Simulation summary

TASK gives H interstitial close to the SiO2/Si(001) interface, 1.5% biaxially compressed (z = 5.7 Å into a-SiO2 (z = 0 at interface 1), nearest bonded atoms 1 O at q = +1 and 1 Si at q = -1) (remark: one site in one model; one charge is only metastable; its depth differs with its charge; the same calculation in HSE06 missed its lab check) a transition level above valence band of Si (0/-1) of -0.10 eV.
r2SCAN+rVV10 predicts that a shorted capacitor of polar (Pca21) Hf0.5Zr0.5O2 (111) between Rh(111) electrodes (6 cation planes thick, ordered alloy, fcc Rh strained to fit the film, abrupt single-domain model, polarization counted from cubic fluorite, with 1/2 O removed and 1/2 F added for each outermost cation at its top interface, polarized away from the top interface) (remark: not checked against measurements) has a shift of the top interface's electron barrier from the stoichiometric interface's of -0.31 eV.
ωB97M(2)//PBE0-D3(BJ) predicts that the gas-phase reaction CH2CCHCHCHCCH → CH2CCCHCHCCH + H (remark: not checked against measurements) has a reaction enthalpy at 298 K of 361.7 kJ/mol.
r2SCAN+rVV10 gives a C atom (in C12H33HfN4; bonded to 3 H and C; one of 4 alike) of reacted Hf(NEtMe)4 (turned into C12H33HfN4 (with H from the slab, on O)) on amorphous HfO2 with 6.7 OH per nm² (coverage 0.42 per nm²) (remark: one small patch, and a learned potential made the glass; other products may be lower) a bond length C-H of 1.09 Å, a bond length C-C of 1.53 Å and a height above the adsorbate-free surface's top heavy atom of 3.5 Å.
LAK on r2SCAN geometries gives a Zn atom (bonded to 4 O; to 5 O without the defect; 3.56 Å from the defect) at two interstitial H from a split H2 (charge 0; as one H on metal and a hydroxyl; the metals nearest to either H are In at 1.8 Å, In at 2.6 Å, In at 2.6 Å, In at 2.6 Å and In at 2.7 Å) in amorphous mixed oxide of indium, gallium and zinc in the atomic proportions 4:1:1 (remark: such values missed their lab check; a learned potential made the glass) a quadrupole coupling C_Q of ⁶⁷Zn of 52.2 MHz.
transition-state theory on rev-vdW-DF2//r2SCAN+rVV10 predicts that the etch step (*N)2(*NH)SiH + HCl(g) → (*N)2(*NH)SiCl + H2(g) (HCl replacing H) on (0001)-oriented β-Si3N4 covered by NH2 and NH species at respective areal densities of 6.0 and 6.0 per nm² (1.50 nm² surface cell) (remark: r2SCAN+rVV10 missed its lab check on barriers; a higher saddle may lie on the way) has a log10 of the rate of crossing the barrier in s⁻¹ (from the gas at 1 Torr, per free site, 250 °C) of -5.2 and a log10 of the rate of crossing the barrier in s⁻¹ (from the gas at 1 Torr, per free site, 600 °C) of -1.8.
PBEsol on rescaled r2SCAN geometries gives a free-standing 0.62 nm thick (110) film of Al2Sc (space group Fd-3m) (5 atomic layers, both faces Al-terminated, 300 K, current along [1-10]) (remark: not checked against measurements; functionals differ widely on its moments) a ballistic conductance per width (Fermi level shifted by -0.2 eV) of 4.54 G₀/nm, a ballistic conductance per width (Fermi level shifted by -0.1 eV) of 5.15 G₀/nm, a ballistic conductance per width (Fermi level shifted by +0.1 eV) of 3.56 G₀/nm and a ballistic conductance per width (Fermi level shifted by +0.2 eV) of 3.44 G₀/nm.
r2SCAN predicts that a Bi atom occupying a Ga lattice site in monoclinic gallia (at the Ga site with 6 O neighbors (average distance 2.00 Å), spin moment 1 μB in the +1 charge state and 0 μB in the 0 charge state) (remark: such energies were too low in their lab check) has a vertical emission energy if radiative (electron capture at charge +1) of 0.82 eV and a vertical photoionization energy (electron release from charge 0) of 2.56 eV.
HSE06 on r2SCAN geometries predicts that a Zn atom (bonded to 4 O and 1 H; to 4 O without the defect; 2.19 Å from the defect) at interstitial H (charge -1; as H on metal; nearest metals Ga at 1.6 Å, Zn at 2.2 Å, Ga at 2.5 Å, Zn at 2.9 Å and Zn at 3.0 Å) in amorphous GaZnO_x (Ga/Zn = 1/1) (remark: such values missed their lab check; a learned potential made the glass; usually not the lowest form at this charge) has a quadrupole coupling C_Q of ⁶⁷Zn of -19.5 MHz.
PBE0-D3(BJ)/SMD//B3LYP-D4 with 12 explicit outer waters predicts that the reduction [WO2Cl2(OH)(H2O)]⁻ + H⁺ + e⁻ = [WOCl2(OH)2(H2O)]⁻ in aqueous solution (remark: the method's mean absolute error on like measurements is 0.19 V) has a standard reduction potential vs SHE of -0.24 V.
r2SCAN ΔSCF on r2SCAN+rVV10 geometries predicts that a surface Zn atom (bonded to 2 O and F, and to Cl of the adsorbate; 1.2 Å below the adsorbate-free surface's top heavy atom) beside reacted SiH2Cl2 (split into ClFH2Si (with F from the slab, with no bond to the surface) and Cl (on Zn)) on fluorinated wurtzite ZnO(10-10) (F coverage 11.9 nm⁻²) (surface concentration Γ = 0.75 nm⁻²) (remark: its lab check passed, but had no case like this; the surface is metastable, as it has a lower form; its calibration, in a metal, may not carry over; other products may be lower) has a core-level Zn 2p3/2 binding energy (from the vacuum level of the adsorbate-free surface, calibrated to one measured line) of 1028.25 eV.
LAK with a full core hole on r2SCAN geometries gives an O atom (of a hydroxyl; neighbours Zn at 2.01 Å (which has 4 O), Zn at 2.10 Å (4 O), In at 2.15 Å (5 O); H at 0.997 Å; 1.0 Å from the defect) at interstitial H (charge +1; as a hydroxyl; nearest metals Zn at 2.4 Å, Zn at 2.4 Å, Zn at 2.5 Å, Zn at 2.6 Å and Zn at 2.7 Å) in amorphous InZnO_x (In/Zn = 1/5) (broadening width 1 eV, energies corrected to reproduce the experimental peak in ZnO) (remark: such values missed their lab check; a learned potential made the glass; includes a lasting rearrangement of the glass) an onset of the O K-edge absorption (where the cross-section reaches 0.25 Mb) of 533.52 eV, a centroid of the O K-edge absorption (over 528 to 548 eV) of 539.69 eV, a peak energy of the O K-edge absorption (1st of 4 peaks) of 536.6 eV, a peak energy of the O K-edge absorption (2nd of 4 peaks) of 538.5 eV, a peak energy of the O K-edge absorption (3rd of 4 peaks) of 540.2 eV and a peak energy of the O K-edge absorption (4th of 4 peaks) of 545.0 eV.
r2SCAN gives a Si atom occupying an Os lattice site in cubic OsAl (space group Pm-3m, cubic) a Bader charge of Si of -0.80 e, a magnetic moment of Si of 0 μB, a relaxation volume of 1.2 Å³, a shortest Si-Al distance of 2.68 Å and a shortest Si-Os distance of 2.93 Å.
PBEsol ΔSCF on r2SCAN+rVV10 geometries predicts that a Si atom (in H2ISi; bonded to 2 H and I, and to F of the surface) of reacted SiH2I2 (split into FH2ISi (with F from the slab, with no bond to the surface) and I (on Si)) on F-covered Si(100)-p(2×1) with all dimers doubly occupied (one F per dimer Si) (surface concentration Γ = 0.85 nm⁻²) (remark: its lab check passed, but had no case like this; other products may be lower) has a core-level Si 2p3/2 binding energy (from the vacuum level of the adsorbate-free surface, calibrated to one measured line) of 107.78 eV and a core-level Si 2p3/2 binding-energy shift (relative to the substrate's own line) of 2.15 eV.
r2SCAN predicts that an O atom (bonded to 2 In, 1 Ga and 1 Zn; 3.29 Å from the defect) at an O vacancy with one H 2.3 Å away (charge -1; as H on metal; the missing O was bonded to 2 In and 2 Zn; the metals nearest to the vacant site are Zn at 1.6 Å, In at 1.8 Å, Zn at 1.9 Å, In at 2.3 Å and Ga at 3.4 Å) in a-InGaZnO4 cooled at a rate of 270 × 10¹² K/s (remark: such values missed their lab check; a learned potential made the glass; it may ionize in a larger cell; metals trap two of the electrons, and in HSE06 such forms are almost never as stable as charge +1) has a quadrupole coupling C_Q of ¹⁷O of -2.11 MHz and a field-gradient asymmetry η of 0.53.
HSE06 on r2SCAN geometries gives an ordered alloy formed by replacing 1 out of every 8 P atoms with N in indium monophosphide (space group F-43m, cubic) (charge-neutral In8P7N cell with F-43m symmetry, sheared on the (111) plane in the [11-2] direction, remaining stresses relaxed to zero) (remark: on a coarse k-mesh that may miss the band edges) a band gap (from the highest filled to the lowest empty level, so zero if the guest adds carriers, at r2SCAN's highest stress) of 0.33 eV.
r2SCAN+rVV10 gives polar orthorhombic (Pca21) HfO2 with La on 3.12% of the cation sites and H on 1.56% of the anion sites (zero stress, one Hf31LaO63H special quasirandom structure (SQS)) (remark: not checked against measurements) a lattice constant a of 5.243 Å, a lattice constant b of 5.035 Å and a lattice constant c of 5.062 Å.
HSE06 ΔSCF predicts that an O atom (bonded to 4 Hf at 2.11 to 2.32 Å; 2.5 Å from the defect's centre; 2.5 Å into the monoclinic HfO2 from the interface) at an O vacancy (charge 0; 3.5 Å into the monoclinic HfO2 from the interface) in a stack of layer of (001)-oriented m-HfO2 with an amorphous SiO2 underlayer (remark: atoms' shifts narrowly missed their lab check; one small model of the interface) has a core-level O 1s binding-energy shift (relative to the same atom without the defect) of 0.12 eV.
r2SCAN predicts that a Zn atom (bonded to 4 O and 1 H; to 4 O without the defect; 2.18 Å from the defect) at interstitial H (charge -1; as H on metal; nearest metals Ga at 1.7 Å, Zn at 2.2 Å, In at 2.2 Å, Zn at 2.8 Å and In at 3.1 Å) in amorphous mixed oxide of indium, gallium and zinc in the atomic proportions 1:1:2 (remark: such values missed their lab check; a learned potential made the glass; usually not the lowest form at this charge) has a quadrupole coupling C_Q of ⁶⁷Zn of 12.5 MHz and a field-gradient asymmetry η of 0.34.
DLPNO-CCSD(T)/CBS//B3LYP-D4 plus ωB97M-V/SMD solvation predicts that the Si-O hydrolysis step in acidic wet etching of SiO2 (modeled by the Si(OH)2F-OSi(OH)3 cluster) with aqueous H3O⁺ (+1 explicit H2O, [etchant] = 1 M, associative route) (remark: this method missed its lab check; the change with temperature is unreliable; with so few waters the barrier may be far off) has a log10 of the Eyring rate per bond in s⁻¹ (80 °C, 1 mol/L of etchant) of -2.8 and a log10 of the Eyring rate per bond in s⁻¹ (160 °C, 1 mol/L of etchant) of -1.6.
transition-state theory on PBEsol with r2SCAN+rVV10's prefactor predicts that a single Fe adatom at an A step (with a square microfacet) of Os(0001) (remark: the same calculation in r2SCAN+rVV10 missed its lab check on barriers) has a rate per path of hopping on the terrace (25 °C) of 2.1e+06 s⁻¹, a rate per path of hopping on the terrace (100 °C) of 3.6e+07 s⁻¹, a rate per path of hopping on the terrace (250 °C) of 9.3e+08 s⁻¹ and a rate per path of hopping on the terrace (400 °C) of 5.6e+09 s⁻¹.
r2SCAN predicts that an O atom (bonded to 1 In and 3 Zn; 2.74 Å from the defect) at interstitial H (charge -1; as a hydroxyl; nearest metals Zn at 2.3 Å, Zn at 2.4 Å, In at 2.8 Å, Zn at 3.0 Å and In at 3.0 Å) in amorphous In-Zn oxide (In:Zn = 1:2) (remark: not checked against measurements; a learned potential made the glass; it may ionize in a larger cell; metals trap two of the electrons, and in HSE06 such forms are almost never as stable as charge +1; without the cell's charged background, about 0.2 eV higher per unit of positive charge; with the core hole its sign may differ) has an initial-state O 1s binding-energy shift (relative to its element's mean in the defect-free film) of -0.20 eV and an initial-state O 1s binding-energy shift (relative to the same atom without the defect) of -0.22 eV.
RPBE//rev-vdW-DF2 gives the reaction Al(CH3CH(CH2)CH3)(N(CH3)2)* → Al(CH3CH(CH2)CH3)* + N(CH3)2* on Al-terminated D023-ZrAl3(110) (remark: this method puts whole depositions too far uphill) a reaction energy (each species adsorbed separately) of -0.19 eV.
RPBE-D3//r2SCAN+rVV10 gives PH3 adsorbed on fluorinated monoclinic ZrO2(001) with 7.5 bridging F per nm² (molecular adsorbate, areal density 0.93 nm⁻²) (remark: not checked against measurements) an adsorption energy (negative if bound) of -0.64 eV.